transition-state theory on r2SCAN+rVV10 (no better than guessing on published processes) predicts that the initial uptake of HfCl4 after the inhibitor (dimethylamino)trimethylsilane (100 Pa; a layer with a one-molecule gap in each cell wherever it stays) on clean copper (111) versus OH-terminated amorphous TiO2 (4.1 OH/nm²) (precursor at 10 Pa) (remark: this method missed its lab check on sticking probabilities; first steps on ideal surfaces, not a film's selectivity; one patch of a glass that a learned potential made; the limits are for a further step that takes 1 s or no time; this approach missed its lab check on selectivity) has a lower estimate of log10 of the relative uptake rate, Cu(111) vs. TiO2, at T = 150 °C of -3.0, a lower estimate of log10 of the relative uptake rate, Cu(111) vs. TiO2, at T = 250 °C of -5.5, a lower estimate of log10 of the relative uptake rate, Cu(111) vs. TiO2, at T = 350 °C of -7.2, an upper bound of log_10(r_Cu(111)/r_TiO2), r = uptake rate, at 150 °C of 0.0, an upper bound of log_10(r_Cu(111)/r_TiO2), r = uptake rate, at 250 °C of 0.0 and an upper bound of log_10(r_Cu(111)/r_TiO2), r = uptake rate, at 350 °C of 0.0.